crystal	symmetry	system	functional	remark	core-level Mo 3d binding-energy shift (relative to the perfect crystal) [eV]	initial-state part of the Mo 3d shift (relative to the perfect crystal) [eV]	final-state (screening) part of the Mo 3d shift (relative to the perfect crystal) [eV]
molybdenite (MoS2)	P63/mmc	complex formed by a carbon-for-sulfur substitution and a carbon-for-sulfur substitution (C(S)–C(S)), 2H polytype, at the measured lattice, charge 0, atom: Mo with 2 C at 2.02 to 2.03 Å and 4 S at 2.40 Å, 2.0 Å from the defect	r²SCAN ΔSCF	such values missed their lab check, which had only other elements	-0.40	-0.40	0.00